DFT results

* rhodium aluminide (RhAl) in Pm3̄m, off-stoichiometric, +0.2 at.% Rh: RPBE + dilute-defect thermodynamics (remark: the same calculation in r2SCAN missed its lab check on diffusion in compounds; a lower path may exist) apparent activation energy for interstitial-mediated diffusion at 300 °C, Al interstitial, formation plus migration 8.11 eV